Simulation summary

1. gaseous Pt(C2Me2)(CO)2, name: (2-butyne)dicarbonylplatinum: binary-encounter-Bethe (BEB) theory on G0W0 levels//ωB97X-D3(BJ) (remark: not checked against measurements) rate coefficient for ionization by electron impact (Maxwell–Boltzmann distribution, k_BT_e = 2 eV) 8.7e-16 m³/s, rate coefficient for ionization by electron impact (Maxwell–Boltzmann distribution, k_BT_e = 3 eV) 6e-15 m³/s, rate coefficient for ionization by electron impact (Maxwell–Boltzmann distribution, k_BT_e = 5 eV) 3.4e-14 m³/s, rate coefficient for ionization by electron impact (Maxwell–Boltzmann distribution, k_BT_e = 10 eV) 1.7e-13 m³/s
2. Nb_6 cluster on the bare buckled-dimer Ge(100) surface in its p(2×2) cell, most stable configuration found, no reaction with the surface: r2SCAN+rVV10 (remark: this method missed its lab check; may include a change of the surface itself; an atom lies within the surface; a larger cell may hold a lower, longer shape; rests on an intact structure that is metastable against reacting with the surface) Eb = [n E_adatom/slab − E_cluster/slab − (n − 1) E_slab]/n 0.11 eV, energy required to detach a single atom from the cluster onto the bare surface as an isolated adatom -0.04 eV, per-atom energy with the bulk metal as zero 0.94 eV, energy released per atom on forming the adsorbed cluster from free gas-phase atoms (positive if exothermic) 5.82 eV, energy to split into supported clusters of 4 and 2 atoms -0.04 eV, energy to split into supported clusters of 3 and 3 atoms 0.60 eV
3. α-Al2O3 (R-3c), Cd_Al defect, charge 0, spin 1/2, about C1 symmetry, nucleus: Cd with 6 O at 2.03 to 2.23 Å, part of the defect, 2.18 Å from the atom with the most spin: hybrid DFT (HSE06) N↑ − N↓ in the atom's Voronoi cell 0.135 electrons, atomic s spin population ρs (PAW sphere) -0.018 electrons, l = 1 component of the spin population in the atom's PAW sphere -0.018 electrons, d-orbital spin population in the atom's PAW sphere 0.162 electrons, f-orbital spin population in the atom's PAW sphere 0.001 electrons
4. the gas-phase addition VOCl3 + BCl3 → V(BCl2O)Cl4: ωB97X-D3(BJ) S(TS) − ΣS(isolated starting reactants) at 298 K and 1 bar for step 1 of 2 on the singlet path -182.1 J/(mol K), change in zero-point energy from the free reactants to the transition state of step 1 of 2 on the singlet surface 3.7 kJ mol⁻¹